DFT results

Formula	Space group	Theory	Remark	Result
NaTcO5As	C2/c	r²SCAN	-	shear modulus G 51 GPa; Young's modulus (Y) 129 GPa
GaZn2Mn3	P-3m1	r²SCAN	the magnetic order is undecided	total magnetic moment per atom 0.56 μ_B/atom
Li3B4H15	Cmmm	r²SCAN	-	mean atomic volume 8.9 Å³ per atom
MnCoGa	P-3m1	r²SCAN	-	largest local moment 3.54 μ_B; magnetization 0.00 T; Fermi-level spin polarization magnitude 0.00 %; E(lowest non-FM order) − E(FM) -25 meV per magnetic atom